First-principles data

Within harmonic transition-state theory on r²SCAN+rVV10//rev-vdW-DF2, the elementary step CH₃CH₂CH₂CH₂* + * → CH₃CH₂CH₂CH* + H* on C54-TiSi₂(111) with Si termination (remark: the same calculation in rev-vdW-DF2 missed its lab check on barriers) is found to have a log10 of the rate constant of the forward reaction in s⁻¹ at 200 °C of 4.5, a log10 of the rate constant of the forward reaction in s⁻¹ at 300 °C of 6.0, a log10 of the rate constant of the forward reaction in s⁻¹ at 400 °C of 7.1 and a log10(k_rev/s⁻¹) at 300 °C, per site at unit coverages of 9.1. Within r²SCAN+rVV10, isolated Ti atom on a suspended pristine InSe monolayer (at the minimum-energy position) (remark: a lower state that displaces an atom of the sheet isn't counted) is found to have a perpendicular distance from the mid-plane of the sheet of 0.00 angstrom, a net Bader charge of Ti of 1.02 e, a Ti magnetic moment (Hirshfeld) of 1.50 μ_B, a net spin magnetization of 2 μ_B, a shortest Ti-Se distance of 2.58 angstrom and a shortest Ti-In distance of 2.69 angstrom. Within transition-state theory on optB88-vdW//r²SCAN+rVV10, the reaction O-H* + SnCl4 → O-SnCl3* + HCl on amorphous SiO₂ after drying, with exposed, strained Si and a free OH coverage of 1.4 per nm² (10 Pa gas pressure, 1.45 nm² cell) (remark: r2SCAN+rVV10 missed its lab check on sticking probabilities; one patch of a glass that a learned potential made; the slab has a lower form; with estimated vibrations) is found to have a log10 of the net rate per site in s⁻¹ at 150 °C, for this reaction in the absence of competing ones of -1.3, a log10 of the net rate per site in s⁻¹ at 250 °C, for this reaction in the absence of competing ones of -1.1, a log10 of the net rate per site in s⁻¹ at 350 °C, for this reaction in the absence of competing ones of -0.9 and a log10 of the net rate per site in s⁻¹ at 450 °C, for this reaction in the absence of competing ones of -0.7. the gas-phase dissociative ionization e⁻ + MoH2Cl2 → MoH2Cl⁺ (rearranged) + Cl + 2 e⁻ was studied in ωB97M-V//ωB97X-D3(BJ) (remark: not checked against measurements), where its thermochemical threshold Eth(0 K) equals 11.98 eV.